r2SCAN on r2SCAN+rVV10 geometries gives one CO2 molecule in organosilica glass (SiCOH) with Si:CH3 = 3:2 (model composition Si27C18O45H54) (at one cell's bottleneck, centred 1.99 Å from the nearest atom of the undisturbed glass, closest contact O to H 2.29 Å) (remark: not checked against measurements; the glass is a bond-switching model; one of the path's saddles is unconfirmed, so the barrier may be too low; a lower path may be missing) a barrier to permeation (highest point of the easiest path through the glass, relative to the free gas) of 0.26 eV and a barrier to diffusion (highest point of the easiest path through the glass, relative to the lowest site) of 0.36 eV.
PBE0-D3(BJ) on r2SCAN+rVV10 geometries gives one N2 molecule in amorphous SiO2 of low density (at one cell's bottleneck, in a ring of 9 Si and 9 O atoms, centred 2.59 Å from the nearest atom of the undisturbed glass, closest contact N to O 2.79 Å) (remark: not checked against measurements; the glass is a bond-switching model; one of the path's saddles is unconfirmed, so the barrier may be too low) a barrier to permeation (highest point of the easiest path through the glass, relative to the free gas) of -0.03 eV and a barrier to diffusion (highest point of the easiest path through the glass, relative to the lowest site) of 0.23 eV.
r2SCAN+rVV10 predicts that one HF molecule in a-SiC:H (42 at.% H, Si40C44H60) (remark: not checked against measurements; the glass is a bond-switching model) has a barrier to permeation (highest point of the easiest path through the glass, relative to the free gas, median over 5 cells) of 0.67 eV, a barrier to permeation with zero-point energy (highest point of the easiest path through the glass, relative to the free gas, median over 5 cells) of 0.73 eV, a barrier to diffusion (highest point of the easiest path through the glass, relative to the lowest site, median over 5 cells) of 1.09 eV and a barrier to diffusion with zero-point energy (highest point of the easiest path through the glass, relative to the lowest site, median over 5 cells) of 1.09 eV.
r2SCAN on r2SCAN+rVV10 geometries predicts that one H2 molecule in organosilicate glass (SiCOH) with 25% of the bridging O atoms replaced by CH2 (Si32C16O48H32 supercell) (at one cell's bottleneck, centred 1.87 Å from the nearest atom of the undisturbed glass, closest contact H to H 1.93 Å) (remark: not checked against measurements; the glass is a bond-switching model) has a barrier to permeation (highest point of the easiest path through the glass, relative to the free gas) of 0.16 eV and a barrier to diffusion (highest point of the easiest path through the glass, relative to the lowest site) of 0.19 eV.
rev-vdW-DF2 on r2SCAN+rVV10 geometries predicts that one He atom in phosphosilicate glass (PSG) with P:Si = 1:8 (Si32P4O74 model) (at one cell's bottleneck, in a ring of 6 Si and 6 O atoms, centred 2.11 Å from the nearest atom of the undisturbed glass, closest contact He to O 2.29 Å) (remark: not checked against measurements; the glass is a bond-switching model) has a barrier to permeation (highest point of the easiest path through the glass, relative to the free gas) of 0.33 eV and a barrier to diffusion (highest point of the easiest path through the glass, relative to the lowest site) of 0.40 eV.
PBE0-D3(BJ) on r2SCAN+rVV10 geometries gives one triplet O2 molecule in non-crystalline SiCN hydrogenated to 39 at.% H (cell formula Si36N22C28H54) (at one cell's bottleneck, in a ring of 12 Si, 5 C and 7 N atoms, centred 1.47 Å from the nearest atom of the undisturbed glass, closest contact O to H 2.00 Å) (remark: not checked against measurements; the glass is a bond-switching model; the search can miss sites where the gas takes an electron or reacts) a barrier to permeation (highest point of the easiest path through the glass, relative to the free gas) of 1.15 eV and a barrier to diffusion (highest point of the easiest path through the glass, relative to the lowest site) of 1.38 eV.